β1-Ni3Si, Bi at the Ni position (Bi_Ni), 1 in 24; MS-PBEl (remark: doubtful: it includes the strain energy of another functional's geometry); substitution energy E_sub: 4.67 eV
Ti3AgCu4 in Pmm2, Au substituting for Ag, 1 in 4; GGA-PBEsol; substitution energy E_sub: -0.75 eV
AgZnGaS3 in Cm, P substituting for S (next to 1 Ag, 1 Ga and 2 Zn), 1 in 18; HSE; substitution energy E_sub: 2.44 eV
tetragonal W6PtNi intermetallic in P4/mmm, Li at the Ni position (Li_Ni), 1 in 4; PET-OMat-S (machine-learned potential); substitution energy E_sub: 1.17 eV